crystal; case; functional; remark; total electron ionization cross section at 70 eV [Å²]; total electron ionization cross section at 100 eV [Å²]; total electron ionization cross section at 200 eV [Å²]; total electron ionization cross section at 500 eV [Å²]; total electron ionization cross section at 1000 eV [Å²]
gaseous THF; name: tetrahydrofuran; binary-encounter-Bethe (BEB) theory on G0W0 levels//ωB97X-D3(BJ); not checked against measurements; 12.6; 12.4; 9.98; 5.92; 3.61
gaseous MgMe(NH2); name: amido(methyl)magnesium; binary-encounter-Bethe (BEB) theory on G0W0 levels//ωB97X-D3(BJ); not checked against measurements; 9.52; 9.00; 6.87; 3.91; 2.34
gaseous As(NEtMe)2(OH); name: bis(ethylmethylamino)(hydroxy)arsine; binary-encounter-Bethe (BEB) theory on G0W0 levels//ωB97X-D3(BJ); not checked against measurements; 28.7; 27.9; 22.1; 12.9; 7.83
gaseous Zn(tBu)2; name: bis(tert-butyl)zinc; binary-encounter-Bethe (BEB) theory on G0W0 levels//ωB97X-D3(BJ); not checked against measurements; 27.1; 26.4; 21.3; 12.8; 7.88